DFT results

Compound, Symmetry, System, Method, Remark, ⁹¹Zr dipolar hyperfine term T (A∥ = a_iso + 2T) [MHz]
monoclinic zirconium dioxide, P2₁/c, "hydrogen–tantalum complex (Hᵢ–Ta(Zr)), charge +1, spin 1/2, about C1 symmetry, nucleus: Zr with 7 O at 2.05 to 2.28 Å, 3.43 Å from the atom with the most spin", PBEsol on HSE06 geometries, hardly checked against measurements for such a metal; this charge is never the stable one; the isotropic part lacks core polarization, -0.36
HZO, Pc, "yttrium–fluorine complex (Y(Hf)–F(O)), polar orthorhombic phase, Hf and Zr in alternate (001) planes, charge -1, spin 1/2, on the O site with 1 Hf and 2 Zr at a mean 2.11 Å, about C1 symmetry, nucleus: Zr with 7 O at 2.07 to 2.21 Å, 3.31 Å from the atom with the most spin", HSE06, "hardly checked against measurements for such a metal; this charge is never the stable one; the orbital term is left out, and may be large; the isotropic part lacks core polarization", -3.33
w-aluminum nitride, -, "nitrogen–zirconium complex (Nᵢ–Zr(Al)), charge +1, spin 1/2, about C1 symmetry, nucleus: Zr with 6 N at 2.03 to 2.66 Å, part of the defect, 2.06 Å from the atom with the most spin", PBEsol on HSE06 geometries, the isotropic part lacks core polarization, -3.14
α-aluminum oxide, R-3c, "zirconium–chlorine complex (Zr(Al)–Cl(O)), charge 0, spin 1, about C1 symmetry, nucleus: Zr with 5 O at 2.11 to 2.31 Å and 1 Cl at 2.35 Å, part of the defect and with the most spin", PBEsol on HSE06 geometries, "hardly checked against measurements for such a metal; the ground state is unsure; the orbital term is left out, and may be large; the isotropic part lacks core polarization", -10.7
zircon (ZrSiO₄), -, "silicon–oxygen divacancy (V(Si)–V(O)), charge -1, spin 1/2, about C1 symmetry, nucleus: Zr with 8 O at 2.00 to 2.40 Å, 2.15 Å from the atom with the most spin", DD-PBE0 on HSE06 geometries, this charge is never the stable one; the isotropic part lacks core polarization, -1.98
beta-gallium(III) oxide, -, "zirconium–calcium complex (Zr(Ga)–Ca(Ga)), charge +1, spin 1/2, on the Ga site with 6 O at a mean 2.00 Å and the Ga site with 6 O at a mean 2.00 Å, about C1 symmetry, nucleus: Zr with 6 O at 1.96 to 2.18 Å, part of the defect, 5.15 Å from the atom with the most spin", PBEsol on HSE06 geometries, the isotropic part lacks core polarization, -0.05
alpha-quartz silicon dioxide, -, "potassium–zirconium complex (Kᵢ–Zr(Si)), charge 0, spin 1/2, about C1 symmetry, nucleus: Zr with 4 O at 1.98 to 2.03 Å, part of the defect and with the most spin", r2SCAN on HSE06 geometries, "hardly checked against measurements for such a metal; this charge is never the stable one; the orbital term is left out, and may be large; the isotropic part lacks core polarization; in a test radical the isotropic part was over 25% off the all-electron value", -3.67